At the r2SCAN level, Bi at the Σ3 symmetric tilt boundary with (112) boundary plane and [1-10] tilt axis in fcc Cu (one solute atom per 0.63 nm²) (remark: not checked against measurements) shows an E(solute at its as-cleaved free-surface site) − E(solute on a substitutional site in bulk Cu) of -2.16 eV.